First-principles data

Q: What does Boltzmann equation in PET-OMat, on a structure that the potential relaxed and DFT didn't give for potassium manganese fluoride (KMnF3) (Pnma, #62) (temperature: 300)?
A: The mode-averaged relative phonon linewidth ⟨Γ/ω⟩ (MLFF + BTE, 300 K) is 10.7 %.

Task: estimate the Boltzmann equation in PET-MAD, on a structure that the potential relaxed and DFT didn't result for lithium oxide (Li3O2) (P31, #144) (temperature: 300).
Answer: mode-averaged relative phonon linewidth ⟨Γ/ω⟩ (MLFF + BTE, 300 K) 8.5 %